At the r2SCAN with HSE06 band edges level, Sb_{Sn} in columbite-type O2Sn (at the defect's most favorable μ limit) (remark: further charges may be stable) shows a formation energy with Fermi level at valence band top (charge 0) of 0.06 eV. According to r2SCAN with HSE06 band edges, Co_{Ti} in O8Sr6Ti in No. 225 (at the defect's most favorable μ limit) (remark: further charges may be stable) has a formation energy with Fermi level at valence band top (charge +3) of -0.21 eV, a formation energy with Fermi level at valence band top (charge +2) of -0.98 eV and a formation energy with Fermi level at valence band top (charge +1) of -0.43 eV. At the r2SCAN+rVV10 with HSE06 band edges level, Se on N's site in La4N2Se3 in C2/c (in the growth that favours it most) (remark: further charges may be stable) shows a formation energy with Fermi level at valence band top (charge +1) of -0.34 eV and a formation energy with Fermi level at valence band top (charge 0) of 2.01 eV. According to r2SCAN+rVV10 with HSE06 band edges, As_{i} in Al2AsSb in No. 122 (at the defect's most favorable μ limit) has a formation energy with Fermi level at valence band top (charge +3) of 2.82 eV. At the r2SCAN with HSE06 band edges level, O_{N} in MgN2Zr in No. 166 (at the defect's most favorable μ limit) (remark: further charges may be stable) shows a formation energy with Fermi level at valence band top (charge +1) of -1.21 eV and a formation energy with Fermi level at valence band top (charge 0) of 0.83 eV. According to r2SCAN with HSE06 band edges, Pb on Bi's site in BiMg2O2(PO4) in Pnma (in the growth that favours it most) has a formation energy with Fermi level at valence band top (charge +1) of 0.40 eV. According to r2SCAN with HSE06 band edges, Nb_{W} in N2WZn in No. 194 (chemical potentials set by the host's decomposition products) has a formation energy with Fermi level at valence band top (charge 0) of 0.38 eV and a formation energy with Fermi level at valence band top (charge -1) of 0.39 eV. According to r2SCAN with HSE06 band edges, Mn on Ni's site in SrNiF6 in R-3m (in the growth that favours it most) has a formation energy with Fermi level at valence band top (charge +3) of -1.02 eV. According to r2SCAN with HSE06 band edges, Ba_{Zn} in BaO12Sn4Zn3 in No. 204 (at the defect's most favorable μ limit) has a formation energy with Fermi level at valence band top (charge 0) of 2.19 eV. According to r2SCAN with HSE06 band edges, K_{Ba} in Ba3O4Sr in No. 65 (Wyck. 2a, frac. coords. 0 0 0, most defect-favoring growth limit) (remark: further charges may be stable) has a formation energy with Fermi level at valence band top (charge 0) of 0.56 eV and a formation energy with Fermi level at valence band top (charge -1) of 0.78 eV. According to r2SCAN with HSE06 band edges, S_{F} in BaF2O5TeW in No. 14 (lattice site 4e (0.0, 0.67, 0.97), growth environment where the defect forms most readily) (remark: further charges may be stable) has a formation energy with Fermi level at valence band top (charge +2) of 0.33 eV. At the r2SCAN with HSE06 band edges level, Ge_{Ti} in GeO8Ti3 in No. 21 (Wyck. 2a, frac. coords. 0 0 0, most defect-favoring growth limit) shows a formation energy with Fermi level at valence band top (charge 0) of 0.32 eV. According to r2SCAN with HSE06 band edges, a vanadium dopant on a titanium site in Ge2O6Ti in No. 15 (at the defect's most favorable μ limit) (remark: further charges may be stable) has a formation energy with Fermi level at valence band top (charge 0) of 0.57 eV. At the r2SCAN with HSE06 band edges level, La_{Ba} in Ba4O10Sn3 in No. 139 (lattice site 4e (0, 0, 0.3), growth environment where the defect forms most readily) (remark: further charges may be stable) shows a formation energy with Fermi level at valence band top (charge +1) of -2.60 eV and a formation energy with Fermi level at valence band top (charge 0) of 0.51 eV. At the r2SCAN with HSE06 band edges level, H vacancy in Hg2P2O7·2H2O in P-1 (site 2i at 0.42 0.96 0.25, in equilibrium with the phases into which the crystal would decompose) shows a formation energy with Fermi level at valence band top (charge +2) of 0.22 eV, a formation energy with Fermi level at valence band top (charge 0) of 1.33 eV and a formation energy with Fermi level at valence band top (charge -1) of 3.08 eV. At the r2SCAN with HSE06 band edges level, F_{O} in CN2OSn2 in No. 56 (chemical potentials set by the host's decomposition products) shows a formation energy with Fermi level at valence band top (charge +1) of -0.44 eV.